According to r²SCAN ΔSCF, a Ti atom (bonded to 1 H at 1.95 Å, 3 N at 2.03 to 2.10 Å and 1 O at 2.21 Å; bonded to the added H; in the electrode's outer plane) at interstitial H (0.9 Å outside the electrode's outer plane) in a stack of metal-insulator-metal stack of monoclinic (001) HfO$_2$ with (111) TiN electrodes (remark: atoms' shifts narrowly missed their lab check; one small model of the interface) has a core-level Ti 2p3/2 binding energy (from the Fermi level, calibrated to one measured line) of 454.68 eV and a core-level Ti 2p binding-energy shift (relative to the mean line inside the electrode without the defect) of -0.53 eV. According to r²SCAN ΔSCF on r²SCAN+rVV10 geometries, a surface Ti atom (bonded to 5 N, and to Si of the adsorbate; 0.1 Å below the adsorbate-free surface's top heavy atom) beside reacted SiI4 (split into I3Si (on Ti) and I (on Ti)) on clean TiN(100) slab (0.86 nm⁻² coverage) (remark: its lab check passed, but had no case like this; its calibration, in a metal, may not carry over; other products may be lower) has a core-level Ti 2p3/2 binding energy (from the Fermi level, calibrated to one measured line) of 454.74 eV.